Q: What does r2SCAN (VASP) give for N_Ge at the (111) extrinsic stacking fault in Ge (space group #227) (charge state +1) (remark: not checked against measurements)?
A: The segregation energy at the site closest to the fault plane (negative = bound) is -0.001 eV and the E_seg at the most stable site near the fault, negative for binding is -0.024 eV.

Task: estimate the PBE0-D3(BJ)//ωB97X-D3(BJ) result for the gas-phase dissociation HfEtCl → HfCl + C2H5 (remark: not checked against measurements; the spin-orbit correction may lower a closed shell slightly too much).
Answer: bond dissociation energy at 0 K 2.85 eV